Calculated properties

Hf₂CP in R3m / r²SCAN / volume: 19.4 Å³/atom